When Ga3Zn9W2 (P-3m1, trigonal) is calculated with r2SCAN meta-GGA, the K0 is 121 GPa.
When SnAg3Y3S8 (R-3m, rhombohedral) is calculated with r2SCAN meta-GGA, the K0 is 61 GPa.
When PtWTi2 (P4/mmm, tetragonal) is calculated with r2SCAN meta-GGA, the K0 is 207 GPa.
When V3N2 (R-3c, rhombohedral) is calculated with r2SCAN meta-GGA, the K0 is 300 GPa.